DFT results

When Zn$_2$CaP$_2$ (P$\bar{3}$m1) (biaxially strained by +3% in the (0001) plane) is calculated with HSE06@PBE, the computed band gap E$_g$ is 1.31 eV.
When Lu2Pd2Ge (Immm) is calculated with OFR2, the computed band gap E$_g$ is 0.00 eV.
When HfLiSe$_2$ (P$\bar{3}$m1) is calculated with HSE06, the computed band gap E$_g$ is 0.00 eV.
When V$_3$Li$_2$NaO$_6$ (Cm) is calculated with PBEsol, the computed band gap E$_g$ is 0.94 eV.
When RhZnF$_6$ (R$\bar{3}$) (biaxially strained by +0.8% in the (0001) plane) is calculated with r²SCAN+rVV10, the computed band gap E$_g$ is 0.35 eV.
When Cu$_2$LuLaO$_2$Se$_2$ (P4mm) is calculated with PBEsol+U, the computed band gap E$_g$ is 1.22 eV.
We ran r²SCAN0 on cadmoselite (CdSe) (-1.5% (0001) biaxial strain, out-of-plane dimension fixed) and found that its computed band gap E$_g$ is 2.67 eV. In the lab, unstrained CdSe (hexagonal, P63mc) shows a band gap of 1.7 eV.
We ran MS2 on TlSe-type InGaSe2 (I4/mcm) and found that its computed band gap E$_g$ is 0.00 eV.